First-principles data

A-La<sub>2</sub>O<sub>3</sub> by G0W0@r2SCAN → difference between the direct and fundamental band gaps (G0W0 from r2SCAN) 0.15 eV
Ba2YTaO6 (I4/m) by G0W0@r2SCAN → difference between the direct and fundamental band gaps (G0W0 from r2SCAN) 0.05 eV